compound & system & method & remark & result \\
\hline
P vacancy near the HfO$_2$/In-terminated InP(001) interface & 4.9 Å into the InP from interface 2, the lower cation-terminated (001) face of InP against HfO2, at a site bonded to 4 In & HSE06 & one site in one model; this method missed its lab check & isotropic In-115 hyperfine coupling of the atom with the most spin (charge state 0) 1179.1 MHz \\
interstitial Zn near the interface of amorphous SiO2 on amorphous InGaZnO4 (model 2) & 0.7 Å into the amorphous SiO2 from interface 1, bonded to 4 O at charge +2, bonded to 4 O at charge 0 & HSE06 & one site in one model; this method missed its lab check & isotropic In-115 hyperfine coupling of the atom with the most spin (charge state +1) 10705.7 MHz \\